Re5Si3 (I4/mcm): calculated and measured properties

Formation energy
- expt.: -157.3 kJ/mol, or -0.2038 eV/atom (formation enthalpy, tetragonal, 298 K, uncertainty 62.8 kJ/mol)
- calculated, a learned potential, on a structure that the potential relaxed and DFT didn't, by a learned potential, on a structure that it relaxed and DFT didn't: -0.058 eV/atom